DFT (r2SCAN) gives ReTeS (F-43m) a root-mean-square displacement of Re along one axis at 298 K of 0.061 Å, a root-mean-square displacement of Te along one axis at 298 K of 0.072 Å and a root-mean-square displacement of S along one axis at 298 K of 0.076 Å. r²SCAN+rVV10 gives Al2 Se2 Te2 Zn1 (P1, no. 1) an average Zn vibrational frequency ω$_{av}$ of 139 cm⁻¹, an average Al vibrational frequency ω$_{av}$ of 297 cm⁻¹, an average Te vibrational frequency ω$_{av}$ of 110 cm⁻¹ and an average Se vibrational frequency ω$_{av}$ of 146 cm⁻¹.